Calculated properties

Crystal; Case; Method; Remark; Result
subsurface N interstitial in Rh(111); 1.8 N atoms/nm², most stable site up to 2.15 Å deep; rev-vdW-DF2; -; "largest displacement of a host atom 0.35 Å; strain energy of the host lattice 1.31 eV"
amorphous TiO2 with 4.1×10¹⁴ OH/cm²; "MoO2Cl2 adsorbed on a full inhibitor layer of butylphosphonic acid (bound by BuPO3H2 + OH* → PC4H10O3* + H2O; 3.4 per nm²), less one molecule per cell,, 1.46 nm² cell, gas at 10 Pa"; transition-state theory on HSE06-D3(BJ)//r2SCAN+rVV10; "not checked against measurements; one patch of a glass that a learned potential made; the reference layer relaxed to a lower form; with estimated vibrations"; log10 of the equilibrium fractional coverage by the intact molecule, ignoring reactions (400 °C) -6.8
Mo (110), bare; reaction SiMe3(NMe2) → SiC4H12N* + CH3* (SiMe3(NMe2) = (dimethylamino)trimethylsilane), 1.12 nm² cell, gas at 10 Pa; transition-state theory on optB88-vdW//r2SCAN+rVV10; "r2SCAN+rVV10 missed its lab check on sticking probabilities; the product can fall back, so it assumes a further step that takes 1 s; with estimated vibrations"; "log10 of the net rate per site in s⁻¹, ignoring competing reactions (150 °C) 3.1; log10 of the net rate per site in s⁻¹, ignoring competing reactions (250 °C) 1.8; log10 of the net rate per site in s⁻¹, ignoring competing reactions (350 °C) -0.5; log10 of the net rate per site in s⁻¹, ignoring competing reactions (450 °C) -2.6"
O-adsorbed Ge(100) (θ = 18.8 O/nm², clean starting surface: p(2×2), buckled dimers); reaction H2O(g) → O(surface) + H2(g), 1.28 nm² cell; HSE06//r2SCAN+rVV10; "r2SCAN+rVV10 missed its lab check on metals; a rebuilt layer, which a real surface needn't reach"; mean reaction energy (from zero up to this coverage) 0.04 eV